Crystal & Case & Method & Remark & Result \\
\hline
gas-phase reaction Si(OMe)4 + H2O → Si(OH)(OMe)3 + MeOH & - & ωB97M(2)//PBE0-D3(BJ) & not checked against measurements & heat of reaction at 298 K (ΔH, negative if exothermic) 3.7 kJ/mol \\
the gas-phase abstraction Ru(CH2CHCHCH2)(PhEt) + OH → Ru(cyclo[C(CHCH3)CHCHCHCHCH])(CH2CHCHCH2) + H2O & PhEt: ethylbenzene & PW6B95-D3(BJ)//ωB97X-D3(BJ) & the same calculation in ωB97M-V missed its lab check on transition metals' reaction enthalpies & heat of reaction ΔH at 298 K -122.6 kJ/mol \\
gas-phase reaction MoOCl4 + B(OH)(OSiH3)2 → MoO(OB(OSiH3)2)Cl3 + HCl & second reactant: a molecular model of boron's hydroxyl; surface modeled: silica & PW6B95-D3(BJ)//ωB97X-D3(BJ) & not checked against measurements & heat of reaction ΔH at 298 K -7.3 kJ/mol \\
gas-phase reaction SiCl3CH3 → CH3 + SiCl3 & - & optB88-vdW//PBE0-D3(BJ) & not checked against measurements & ΔH$_{rxn}$ at 298 K 364.6 kJ/mol \\
gas-phase oxygen atom transfer reaction CuCl + N$_2$O → CuOCl + N$_2$ & - & CCSD(T)//ωB97X-D3(BJ) & the same calculation in ωB97M-V missed its lab check on transition metals' reaction enthalpies; a large T1 diagnostic & heat of reaction ΔH at 298 K -45.3 kJ/mol \\
the gas-phase reaction WO(OiPr)4 → WO(OH)(OiPr)3 + propene & - & r2SCAN-D4//PBE0-D3(BJ) & not checked against measurements & heat of reaction at 298 K (ΔH, negative if exothermic) 77.6 kJ/mol \\
gas-phase reaction Co(Me-amd)2 → Co(Me-amd) + Me-amd & Me-amd: N,N'-dimethylacetamidinate & PBE0-D3(BJ) & not checked against measurements; a ground state's spin is unsure & ΔH$_{rxn}$ at 298 K 393.1 kJ/mol; reaction entropy at 298 K and 1 bar 180 J/(mol K) \\
gas-phase oxygen atom transfer reaction WO$_2$Cl$_2$ + CO → WOCl$_2$ + CO$_2$ & - & CCSD(T)//ωB97X-D3(BJ) & the same calculation in ωB97M-V missed its lab check on transition metals' reaction enthalpies; strong spin-orbit coupling is left out & heat of reaction ΔH at 298 K 160.8 kJ/mol \\
gas-phase reaction Pb(OEt)4 → PbH(OEt)3 + MeCHO & - & ωB97M(2)//PBE0-D3(BJ) & not checked against measurements & heat of reaction at 298 K (ΔH, negative if exothermic) 49.8 kJ/mol \\
gas-phase reaction SiH2(NHtBu)2 → SiH(NHtBu) + tBuNH2 & - & ωB97M(2)//PBE0-D3(BJ) & not checked against measurements & heat of reaction at 298 K (ΔH, negative if exothermic) 207.6 kJ/mol \\
gas-phase reaction cyclo[CH2CH2CH2CH2CH2] → cyclo[CH2CH2CH2CH2CH] + H & - & optB88-vdW//PBE0-D3(BJ) & - & ΔH$_{rxn}$ at 298 K 390.3 kJ/mol \\
gas-phase reaction Hf(MeCp)2(CH3)2 + Si(OH)2(OSiH3)2 → Hf(OSi(OH)(OSiH3)2)(MeCp)(CH3)2 + MeCpH & second reactant: a molecular model of a geminal silanol; surface modeled: silica; MeCpH: 1-methylcyclopentadiene & PW6B95-D3(BJ)//ωB97X-D3(BJ) & not checked against measurements & heat of reaction ΔH at 298 K -11.2 kJ/mol \\
the gas-phase oxidative addition CoCl2 + NH3 → CoH(NH2)Cl2 & - & PBE0-D3(BJ)//ωB97X-D3(BJ) & the same calculation in ωB97M-V missed its lab check on transition metals' reaction enthalpies; a species has a lower, rearranged form; a species is a high-lying doublet, not what would really form & heat of reaction ΔH at 298 K 221.1 kJ/mol \\
gas-phase ligand exchange Pt(acac)2 + AlH(CH3)2 → PtH(acac) + Al(acac)(CH3)2 & acac: acetylacetonate & r2SCAN-D4//ωB97X-D3(BJ) & not checked against measurements & heat of reaction ΔH at 298 K -83.2 kJ/mol \\
gas-phase CH$_4$ activation by Co(CO)$_2$(NO) through oxidative addition to yield CoH(CH$_3$)(CO)$_2$(NO) & - & PW6B95-D3(BJ)//ωB97X-D3(BJ) & the same calculation in ωB97M-V missed its lab check on transition metals' reaction enthalpies; spin-contaminated; a species has a lower, rearranged form; the path may end in a higher isomer of the product & heat of reaction ΔH at 298 K 103.7 kJ/mol \\
gas-phase oxidative addition Ir(EtCp) + HCl → IrH(EtCp)Cl & - & PW6B95-D3(BJ)//ωB97X-D3(BJ) & the same calculation in ωB97M-V missed its lab check on transition metals' reaction enthalpies; strong spin-orbit coupling is left out & heat of reaction ΔH at 298 K -347.5 kJ/mol \\